- a Si dangling bond (backed by three C) with added S near the interface of nitrided SiO2 on the polar faces of 4H-SiC, 0.7 Å into the 4H-SiC from interface 1, the Si face, (0001), of 4H-SiC against nitrided SiO2: HSE06 hybrid DFT (remark: one site in one model; its depth differs with its charge) net spin moment (charge state 0) 1 μB, length of the S atom's shortest bond, to Si (charge state 0) 2.093 Å, intrinsic atomic orbital (IAO) charge of the S atom (charge state 0) -0.18 e, largest Hirshfeld spin of one atom, on S (charge state 0) 0.77 μB
- SiO2 on Si(001) (model 3), Si dangling bond (backed by three Si, a centre of the Pb family) with Al in place of the Si near the interface, 0.9 Å into the Si from interface 1: HSE06 hybrid DFT (remark: one site in one model) net spin moment (charge state -1) 1 μB, length of the Al atom's shortest bond, to Si (charge state -1) 2.392 Å, intrinsic atomic orbital (IAO) charge of the Al atom (charge state -1) -0.12 e, largest Hirshfeld spin of one atom, on Al (charge state -1) 0.51 μB